DFT (r2SCAN) gives EuCuTeF in P4/nmm an avg. Bader charge (Eu) of 1.56 e, an avg. Bader charge (Cu) of 0.21 e, an avg. Bader charge (Te) of -0.92 e and an avg. Bader charge (F) of -0.86 e.

r2SCAN+rVV10 gives Tl2AgBrCl2 in Cmcm an avg. Bader charge (Tl) of 0.70 e, an avg. Bader charge (Ag) of 0.54 e, an avg. Bader charge (Br) of -0.58 e and an avg. Bader charge (Cl) of -0.68 e.

DFT (r2SCAN) predicts that YMgPtAu in No. 216 has an avg. Bader charge (Y) of 1.78 e, an avg. Bader charge (Mg) of 1.58 e, an avg. Bader charge (Pt) of -1.87 e and an avg. Bader charge (Au) of -1.49 e.

r2SCAN+rVV10 predicts that Y$_{6}$RhBr$_{10}$ in No. 2 has an avg. Bader charge (Y) of 1.79 e, an avg. Bader charge (Rh) of -3.07 e and an avg. Bader charge (Br) of -0.77 e.

DFT (r2SCAN) gives NbVCu in No. 11 an avg. Bader charge (Nb) of 0.38 e, an avg. Bader charge (V) of 0.24 e and an avg. Bader charge (Cu) of -0.62 e.

r2SCAN+rVV10 gives AgIBr$_{4}$ in No. 15 an avg. Bader charge (Ag) of 0.51 e, an avg. Bader charge (I) of 0.81 e and an avg. Bader charge (Br) of -0.33 e.

r2SCAN+rVV10 gives BiN$_{3}$S$_{4}$Cl$_{4}$ in No. 2 an avg. Bader charge (Bi) of 1.74 e, an avg. Bader charge (N) of -1.60 e, an avg. Bader charge (S) of 1.39 e and an avg. Bader charge (Cl) of -0.63 e.

DFT (r2SCAN) gives YMg$_{2}$Au$_{2}$Zn$_{2}$ in No. 166 an avg. Bader charge (Y) of 1.75 e, an avg. Bader charge (Mg) of 1.51 e, an avg. Bader charge (Au) of -2.22 e and an avg. Bader charge (Zn) of -0.15 e.